{"formula": "reaction Mo((CH3)3CN)2Cl2(g) + 3/4 (CH3)2NNH2(g) → Mo(s) + 5/2 CH3C(CH3)NH(g) + 3/4 CH3NCH2(g) + 1/4 CH3CN(g) + 2 HCl(g)", "xc": "CCSD(T) with measured sublimation enthalpies", "reaction enthalpy at 298 K [eV]": 1.93}
{"formula": "Cl-covered Si(110)", "case": "reaction GeH4(g) + Cl* → H* + GeH3Cl(g) (exchange with a surface group; the two bonds swap partners) at a surface Si atom, 1.25 nm² cell", "xc": "transition-state theory on ωB97M-V//r2SCAN+rVV10", "remark": "not checked against measurements; includes the strain of a crowded layer", "log₁₀ of the rate of crossing the barrier from the gas, per free site, in s⁻¹, at p = 1 Torr and T = 400 °C": -15.0, "log₁₀ of the rate of crossing the barrier from the gas, per free site, in s⁻¹, at p = 1 Torr and T = 600 °C": -10.9, "log₁₀ of the rate of crossing the barrier from the gas, per free site, in s⁻¹, at p = 1 Torr and T = 800 °C": -8.3, "log₁₀ of the rate of crossing the barrier from the gas, per free site, in s⁻¹, at p = 1 Torr and T = 1000 °C": -6.5, "log₁₀ of the first-order rate constant for reaction from the adsorbed state, in s⁻¹, at 400 °C": -7.6}
{"formula": "gas-phase dissociative electron attachment e⁻ + InMe2(vinyl) → InMe(vinyl) + CH3⁻", "xc": "CCSD(T)//ωB97X-D3(BJ)", "remark": "not checked against measurements", "thermodynamic energy threshold E_thr at 0 K [eV]": 2.69}
{"formula": "N_O in amorphous In-Ga-Zn-O (In:Ga:Zn = 10:1:1)", "xc": "DD-PBE0", "remark": "a learned potential made the glass; not checked against measurements, and a related check on crystals missed; a single hole may be bound too weakly", "standard deviation of the (+1/0) charge transition level over sites [eV]": 0.31, "standard deviation of the (0/-1) charge transition level over sites [eV]": 0.46, "standard deviation over sites of the (+1/0) transition level above the valence band maximum [eV]": 0.28, "standard deviation over sites of the (0/-1) transition level above the valence band maximum [eV]": 0.49}
{"formula": "bond scission in a free GaH₂(OH) molecule to form GaH₂ and OH", "xc": "PBE0-D3(BJ)//ωB97X-D3(BJ)", "remark": "not checked against measurements", "bond dissociation energy D_0 [eV]": 4.44}
{"formula": "copper (Cu)", "sg": "No. 225", "case": "isolated [111] wire in vacuum, 0.48 nm in diameter,, 10 atoms/cell", "xc": "r2SCAN meta-GGA", "remark": "partly reconstructed from the ideal cut", "average relaxation-induced bond strain with respect to the ideal as-cut geometry [%]": -2.1, "maximum internuclear distance across the wire [Å]": 3.9}
{"formula": "gas-phase reaction WF6 + SiH3OSiOSiH3 → W(SiF(OSiH3)2)F5", "case": "second reactant: a molecular model of a twofold Si, which is a silylene; surface modeled: silica", "xc": "PBE0-D3(BJ)//ωB97X-D3(BJ)", "remark": "not checked against measurements", "molar reaction enthalpy ΔrH at T = 298 K [kJ mol⁻¹]": -143.0}
{"formula": "a-InGaZnO (In:Ga:Zn = 1:3:2)", "case": "Ga atom (neighbours O at 1.82, 1.82 and 1.83 Å; H at 1.69 Å; nearest metal Zn at 2.97 Å; 1.69 Å from the defect) at an O vacancy holding one H (charge +1; as H on metal; the missing O was bonded to 2 In, 1 Ga and 1 Zn; nearest metals Ga at 1.7 Å, In at 2.1 Å, In at 2.6 Å, Zn at 2.6 Å and Ga at 3.7 Å)", "xc": "HSE06 ΔSCF on r2SCAN geometries", "remark": "not checked against measurements; a learned potential made the glass; without the cell's charged background, about 0.2 eV higher per unit of positive charge", "ΔBE(Ga 2p) relative to the Ga mean in the defect-free film [eV]": -0.02}
{"formula": "bare W(110)", "case": "tetrakis(tert-butoxo)hafnium adsorbed on a full inhibitor layer of pyridine (bound by pyridine → C5H4N* + ½ H2; 4.7 per nm²), 1.48 nm² cell", "xc": "r2SCAN+rVV10", "remark": "not checked against measurements", "molecular adsorption energy (negative if bound) [eV]": -0.94}
{"formula": "gaseous SnMe2(OMe)2", "case": "name: dimethoxodimethyltin", "xc": "ωB97M-V//ωB97X-D3(BJ)", "rms radius of the anion orbital holding the extra electron after geometry relaxation [Å]": 2.0}
{"formula": "a-SiO₂ (4.1 OH/nm²)", "case": "reaction O-H* + HfCl4 → O-HfCl3* + HCl at a full inhibitor layer of (dimethylamino)trimethylsilane (bound by SiMe3(NMe2) + H* → SiC3H9* + C2H7N; 2.8 per nm²), 1.45 nm² supercell", "xc": "rev-vdW-DF2//r2SCAN+rVV10", "remark": "not checked against measurements; one patch of a glass that a learned potential made; the slab has a lower form", "ΔE‡ relative to the separated reactants [eV]": 0.97, "ΔE‡ (from the adsorbed state) [eV]": 1.36, "change in transition-state energy on inhibition, inhibited minus uninhibited, most favourable site on each surface [eV]": 1.44, "ΔEr for forming the adsorbed products from the non-interacting reactants [eV]": 0.29, "reaction energy including product desorption, relative to the separated reactants [eV]": 0.55}
{"formula": "EtOH adsorbed on amorphous Si3N4 with 4.3 NH2 and 4.3 NH per nm²", "case": "coverage 0.86 per nm², intact", "xc": "r2SCAN+rVV10", "remark": "one small patch, and a learned potential made the glass; the surface is metastable, as it has a lower form", "length of the shortest O-H···N H-bond, measured from the adsorbate H atom to the acceptor [Å]": 1.92, "largest O-H bond length change upon adsorption [Å]": 0.027}
{"formula": "gaseous TiCl2Br2", "case": "name: dibromodichlorotitanium", "xc": "ωB97M-V//ωB97X-D3(BJ)", "remark": "not checked against measurements", "adiabatic IP [eV]": 10.44}
{"formula": "splitting of RhCl(PF₃)₂* into co-products RhCl(PF₃)* and PF₃* on the (111) face of rhodium", "xc": "RPBE//rev-vdW-DF2", "remark": "it probably has a faster way to split", "Ea from the adsorbed reactant [eV]": 0.08, "transition-state energy referenced to the vapor-phase reactant [eV]": -1.40}
{"formula": "aqueous equilibrium [Ce(H2O)9]⁴⁺ + HO2⁻ ⇌ [Ce(HO2)(H2O)7]³⁺ + 2 H2O", "case": "ligand, in any protonation state: peroxide", "xc": "PBE0-D3(BJ)/SMD//B3LYP-D4 with no outer waters", "remark": "the same calculation in ωB97M-V/SMD missed its lab check; the method's mean absolute error on like measurements is 8.8 log units", "log K for binding at 25 °C": 33.1}
{"formula": "reaction chain-C6* → 2 CCC* on Al-terminated θ-CuAl2(001)", "case": "chain-C6: a chain of bare carbon atoms", "xc": "RPBE//rev-vdW-DF2", "remark": "a much lower path may exist", "Ea from the adsorbed reactant [eV]": 1.85}
{"formula": "monoclinic hafnium oxide", "sg": "No. 14", "case": "H–N complex (Hᵢ–Nᵢ), charge +1, spin 1/2, about C1 symmetry, nucleus: N with 1 H at 1.05 Å, 1 O at 1.35 Å and 4 Hf at 2.18 to 2.83 Å, part of the defect and with the most spin", "xc": "r2SCAN on HSE06 geometries", "remark": "this charge is never the stable one; the sign means little, as η is near 1", "CQ(¹⁴N) [MHz]": -4.70}
{"formula": "low-density a-InGaZnO₄ model with ρ = 5.53 g·cm⁻³", "case": "Ga atom (bonded to 4 O; 2.33 Å from the defect) at interstitial H (charge -1; as a hydroxyl; nearest metals Ga at 2.3 Å, Ga at 2.4 Å, Ga at 3.0 Å, Ga at 3.0 Å and Ga at 3.1 Å)", "xc": "LAK on r2SCAN geometries", "remark": "such values missed their lab check; a learned potential made the glass; metals trap two of the electrons, and in HSE06 such forms are almost never as stable as charge +1; includes a lasting rearrangement of the glass", "⁷¹Ga QCC (C_Q) [MHz]": 21.8}
{"formula": "amorphous In-Ga oxide (In:Ga = 1:2)", "case": "In atom (bonded to 5 O; 3.81 Å from the defect) at an O vacancy (charge +2; the missing O was bonded to 4 In; nearest metals In at 2.0 Å, In at 2.2 Å, In at 2.5 Å, Ga at 3.2 Å and In at 3.5 Å)", "xc": "LAK on r2SCAN geometries", "remark": "such values missed their lab check, which had only other elements; a learned potential made the glass; includes a lasting rearrangement of the glass; the sign means little, as η is near 1", "nuclear quadrupole interaction constant C_Q(¹¹⁵In) [MHz]": 198}
{"formula": "CO₂ on β-Ga₂O₃(010) with a fluorinated surface of 2.9 terminal and 8.7 bridging F per nm²", "case": "molecular adsorption, coverage 0.73 nm⁻²", "xc": "RPBE-D3//r2SCAN+rVV10", "remark": "not checked against measurements; the surface is metastable, as it has a lower form", "E_ads (negative for stable adsorption) [eV]": -0.25}
{"formula": "O dangling bond (backed by two Al) near the interface of amorphous Al₂O₃ on monolayer MoS₂", "case": "z = 1.2 Å into amorphous Al₂O₃, with z = 0 at interface 1", "xc": "HSE06+D3(BJ)", "remark": "one site in one model; shallow levels aren't counted; the defect moves or rebonds away from this site; includes a wider rearrangement of the stack; its depth differs with its charge", "stable charge state with the Fermi level at the VBM of monolayer MoS₂ [e]": 1, "stable charge state with the Fermi level at the conduction band minimum of monolayer MoS₂ [e]": -1}
{"formula": "(2×1) phase of H-covered Si(001)", "case": "reaction SnCl4(g) + H* → SnCl3* + HCl(g) (exchange with a surface group; the two bonds swap partners) at a surface Ge atom next to Si, 2.36 nm² surface cell", "xc": "transition-state theory on rev-vdW-DF2//r2SCAN+rVV10", "remark": "not checked against measurements; a lower path may exist", "log₁₀ of the first-order rate constant for reaction from the adsorbed state, in s⁻¹, at 800 °C": 8.2, "log₁₀ of the first-order rate constant for reaction from the adsorbed state, in s⁻¹, at 1000 °C": 9.0}
{"formula": "a-Al₂O₃ surface, F surface density 7.2 nm⁻²", "case": "reaction AlI2* + F* → Al vacancy + AlFI2(g) at a top Al atom (originally bonded to 2 O and 2 F), 1.11 nm² surface cell", "xc": "rev-vdW-DF2//r2SCAN+rVV10", "remark": "not checked against measurements; a state may be metastable; one patch of a glass that a learned potential made; the surface is metastable, as it has a lower form", "ΔE_des of the etch product [eV]": 2.60}
{"formula": "gas-phase dissociation AlMe(SMe) → AlMe + SMe", "xc": "r2SCAN-D4//ωB97X-D3(BJ)", "remark": "not checked against measurements", "bond dissociation energy D_0 [eV]": 2.57}
{"formula": "the reaction SiF2N(CH3)2* → N(CH3)2* + SiF2* on Si-terminated NiSi2(111)", "xc": "r2SCAN+rVV10//rev-vdW-DF2", "remark": "not checked against measurements", "reaction energy with each species adsorbed separately [eV]": 0.47}
{"formula": "N₂ on F-precovered Ru(0001) (11.8 F/nm²)", "case": "surface cell area 1.02 nm²", "xc": "rev-vdW-DF2", "net Bader charge of the adsorbate [e]": -0.01, "ΔWF on adsorption [eV]": 0.03, "highest harmonic vibrational frequency of the adsorbate [1/cm]": 2251}
{"formula": "hydrogen interstitial defect in a-In-Zn-O, In/Zn = 1/5", "case": "150-atom cell, configuration 3", "xc": "r2SCAN + transition-state theory", "remark": "a learned potential made the glass; not checked against measurements", "H/D isotope effect on diffusivity (DH/DD) at 100 °C": 1.9, "H/D isotope effect on diffusivity (DH/DD) at 200 °C": 1.7, "H/D isotope effect on diffusivity (DH/DD) at 300 °C": 1.6, "H/D isotope effect on diffusivity (DH/DD) at 400 °C": 1.5}
{"formula": "gas-phase dissociative ionization e⁻ + ZnCl2(OMe2) → ZnCl(OMe2) + Cl⁺ + 2 e⁻", "xc": "PBE0-D3(BJ)//ωB97X-D3(BJ)", "remark": "not checked against measurements", "thermodynamic energy threshold E_thr at 0 K [eV]": 17.54}
{"formula": "interstitial H near the interface of SiO2 on Si(001) under 1.5% biaxial compression", "case": "5.7 Å into the amorphous SiO2 from interface 1, bonded to 1 O at charge +1, bonded to 1 Si at charge -1", "xc": "TASK", "remark": "one site in one model; the same calculation in HSE06 missed its lab check", "ε(+1/-1) − E_VBM, Si [eV]": 0.53}
{"formula": "gas-phase reaction S(OiPr)2 → S(OiPr) + OiPr", "xc": "PBE0-D3(BJ)", "S-L bond length in the reactant (L = leaving ligand, bound through O) [Å]": 1.626, "total Wiberg-Mayer bond index to the leaving ligand": 0.91, "inverse compliance constant of the breaking bond [N/m]": 404, "Bader charge of the leaving ligand in the reactant [e]": -0.57, "vertical bond dissociation energy, electronic energy only [kJ mol⁻¹]": 279}
{"formula": "CH3N(CH3)CH2CN(CH2)CH3 adsorbed on Al/Co-terminated CoAl(110)", "xc": "RPBE//rev-vdW-DF2", "remark": "the same calculation in rev-vdW-DF2 missed its lab check", "formation energy relative to CH₄(g), NH₃(g) and H₂(g) [eV]": 8.23}
{"formula": "CF adsorbed on bare CoSi2(111), ending in a Si-Co-Si trilayer", "case": "coverage 0.91 per nm², intact", "xc": "vdW-DF2", "remark": "at best metastable, as a reacted form is lower in r2SCAN+rVV10; a bond of the surface opens", "shortest C_ads–Si_surf bond distance [Å]": 2.00}